DFT results

MgFeRhPt in F-43m by HSE06 -> computed energy gap 0.00 eV
2H-SiC in P6₃mc, #186, silicon-site rhenium, 1 in 36 by TPSSh -> computed max. energy gap near EF 0.896 eV, computed E_LUMO − E_HOMO 0.000 eV, total spin moment per cell 1 μ_B, largest on-site spin moment 0.821 μ_B [measured: undoped SiC (2H, P63mc): band gap = 3.2 eV]
AlBNP in P3m1, (11-20) surface, 6.3 Å film by BEEF-vdW (remark: doubtful: it includes the strain energy of another functional's geometry) -> specific surface energy 1.35 J/m^2
3R-CuInO₂, oxygen-site phosphorus, 1 in 14 by r²SCAN -> total spin moment per cell 1 μ_B, largest on-site spin moment 0.117 μ_B
In₂TeS in Pmn2₁, #31, neutral antisite indium on the tellurium sublattice, 32-atom cell, from the pure elements by r²SCAN (remark: doubtful: it includes the strain energy of another functional's geometry) -> defect formation enthalpy ΔHf 2.21 eV
Zr-Pt-Zn compound ZrPt₅Zn₄ in P4/mmm, #123, (110) surface, 8.2 Å film by r²SCAN -> computed energy gap 0.00 eV
(110)-oriented cubic UNi₂Sn surface, 4.5 Å film by LDA -> average DOS within approximately ±0.2 eV of the Fermi level 2.071 states/eV per atom, spin polarisation in the vicinity of the Fermi level 57.41 %, largest on-site spin moment 1.525 μ_B
SrZnO2 in R-3m by vdW-DF-cx -> directional harmonic mean hole mass ⟨1/mh*⟩⁻¹ 1.331 m_e, modulus of rigidity (Hill average) 15.17 GPa, E_Hill 42.56 GPa, stiffness matrix element C11 91.87 GPa, stiffness matrix element C12 44.51 GPa
Y-Hf-Ir compound YHfIr₂ in P4/mmm, #123, (110) surface, 4.5 Å film by LDA -> electron work function 3.96 eV
Pd5In in R32, Ag substituting for Pd (next to 2 In and 10 Pd), 1 in 20 by r²SCAN -> substitutional energy 0.12 eV
V3SnSe8 in P-3m1 by HSE06+D3(BJ) -> computed energy gap 0.00 eV
Ti₅Mo₅Ge₃Si₃ in Cm, #8, neutral silicon vacancy (next to 1 Ge, 5 Mo and 3 Ti), 32-atom cell by PBEsol+DMFT -> largest paramagnetic-state d-shell local moment at long times 0.129 μ_B, maximum short-time (τ = 0) d-shell moment 1.783 μ_B
Bi₂Si₃O₉ in P6₃/m, #176, bismuth-site sodium, 1 in 4 by vdW-DF-C09 (remark: doubtful: it includes the strain energy of another functional's geometry) -> substitutional energy 2.30 eV
brownmillerite-type Ca₂Al₂O₅, calcium-site niobium, 1 in 8 by PET-OMat-S (machine-learned potential) -> substitutional energy 5.17 eV
francium rhodium fluoride (FrRhF₆) in R-3, #148, (11-20) surface, 4.0 Å film by PBEsol -> electron work function 7.11 eV
Zn₈Se₄TeS₃ in R3m, #160 by PBEsol -> me* 0.12 m_e